Simulation summary

KSrBiTeO6 [P-1], temperature: 300, bands: hse06, carriers: holes, doping: 19
functional: AMSET (r2SCAN's bands fitted to HSE06's, with spin-orbit coupling)
hole mobility at 300 K (AMSET): 26 cm²/(V s)
hole drift mobility along the second-best axis at T = 300 K from AMSET: 14 cm²/(V s)
fraction of hole scattering due to polar phonons in the pure crystal at 300 K: 96 %
polar optical phonon scattering rate of holes in the pure crystal at 300 K: 98.2 per ps
μ_h (p = 10¹⁹ cm⁻³, 300 K, AMSET): 36 cm²/(V s)
p-type conductivity at p = 10¹⁹ cm⁻³ and 300 K (AMSET): 58 S/cm

RbGaSb4 [Pnma], temperature: 300, bands: hse06, carriers: holes, doping: 19
functional: AMSET without the carriers' screening of phonons (r2SCAN's bands fitted to HSE06's, with spin-orbit coupling)
hole mobility at 300 K (AMSET): 127 cm²/(V s)
hole drift mobility along the second-best axis at T = 300 K from AMSET: 112 cm²/(V s)
fraction of hole scattering due to polar phonons in the pure crystal at 300 K: 89 %
polar optical phonon scattering rate of holes in the pure crystal at 300 K: 24.2 per ps
μ_h (p = 10¹⁹ cm⁻³, 300 K, AMSET): 65 cm²/(V s)
p-type conductivity at p = 10¹⁹ cm⁻³ and 300 K (AMSET): 104 S/cm

CdAs [Pbca], temperature: 300, bands: hse06, carriers: holes, doping: 19
functional: AMSET without the carriers' screening of phonons (r2SCAN's bands fitted to HSE06's, with spin-orbit coupling)
hole mobility at 300 K (AMSET): 119 cm²/(V s)
hole drift mobility along the second-best axis at T = 300 K from AMSET: 104 cm²/(V s)
fraction of hole scattering due to polar phonons in the pure crystal at 300 K: 99 %
polar optical phonon scattering rate of holes in the pure crystal at 300 K: 41.1 per ps
μ_h (p = 10¹⁹ cm⁻³, 300 K, AMSET): 97 cm²/(V s)
p-type conductivity at p = 10¹⁹ cm⁻³ and 300 K (AMSET): 155 S/cm

AgSe [Pbca], temperature: 300, bands: hse06, carriers: holes, doping: 19
functional: AMSET without the carriers' screening of phonons (r2SCAN's bands fitted to HSE06's, with spin-orbit coupling)
hole mobility at 300 K (AMSET): 19 cm²/(V s)
hole drift mobility along the second-best axis at T = 300 K from AMSET: 19 cm²/(V s)
fraction of hole scattering due to polar phonons in the pure crystal at 300 K: 93 %
polar optical phonon scattering rate of holes in the pure crystal at 300 K: 108.1 per ps
μ_h (p = 10¹⁹ cm⁻³, 300 K, AMSET): 17 cm²/(V s)
p-type conductivity at p = 10¹⁹ cm⁻³ and 300 K (AMSET): 27 S/cm

half-Heusler ScPdBi [F-43m], temperature: 300, bands: hse06, carriers: holes, doping: 19
functional: AMSET without the carriers' screening of phonons (r2SCAN's bands fitted to HSE06's, with spin-orbit coupling)
hole mobility at 300 K (AMSET): 691 cm²/(V s)
hole drift mobility along the second-best axis at T = 300 K from AMSET: 691 cm²/(V s)
fraction of hole scattering due to polar phonons in the pure crystal at 300 K: 89 %
polar optical phonon scattering rate of holes in the pure crystal at 300 K: 6.3 per ps
μ_h (p = 10¹⁹ cm⁻³, 300 K, AMSET): 375 cm²/(V s)
p-type conductivity at p = 10¹⁹ cm⁻³ and 300 K (AMSET): 602 S/cm

CaMgSn2Te4 [P4mm], temperature: 300, bands: hse06, carriers: holes, doping: 19
functional: AMSET without the carriers' screening of phonons (r2SCAN's bands fitted to HSE06's, with spin-orbit coupling)
hole mobility at 300 K (AMSET): 420 cm²/(V s)
hole drift mobility along the second-best axis at T = 300 K from AMSET: 621 cm²/(V s)
fraction of hole scattering due to polar phonons in the pure crystal at 300 K: 95 %
polar optical phonon scattering rate of holes in the pure crystal at 300 K: 40.7 per ps
μ_h (p = 10¹⁹ cm⁻³, 300 K, AMSET): 388 cm²/(V s)
p-type conductivity at p = 10¹⁹ cm⁻³ and 300 K (AMSET): 621 S/cm

Pb3GeTe3S [R3m], temperature: 300, bands: hse06, carriers: holes, doping: 19
functional: AMSET without the carriers' screening of phonons (r2SCAN's bands fitted to HSE06's, with spin-orbit coupling)
hole mobility at 300 K (AMSET): 56 cm²/(V s)
hole drift mobility along the second-best axis at T = 300 K from AMSET: 69 cm²/(V s)
fraction of hole scattering due to polar phonons in the pure crystal at 300 K: 88 %
polar optical phonon scattering rate of holes in the pure crystal at 300 K: 68.9 per ps
μ_h (p = 10¹⁹ cm⁻³, 300 K, AMSET): 49 cm²/(V s)
p-type conductivity at p = 10¹⁹ cm⁻³ and 300 K (AMSET): 79 S/cm

LaPdBi [F-43m], temperature: 300, bands: hse06, carriers: holes, doping: 19
functional: AMSET without the carriers' screening of phonons (r2SCAN's bands fitted to HSE06's, with spin-orbit coupling)
hole mobility at 300 K (AMSET): 959 cm²/(V s)
hole drift mobility along the second-best axis at T = 300 K from AMSET: 959 cm²/(V s)
fraction of hole scattering due to polar phonons in the pure crystal at 300 K: 95 %
polar optical phonon scattering rate of holes in the pure crystal at 300 K: 7.2 per ps
μ_h (p = 10¹⁹ cm⁻³, 300 K, AMSET): 490 cm²/(V s)
p-type conductivity at p = 10¹⁹ cm⁻³ and 300 K (AMSET): 786 S/cm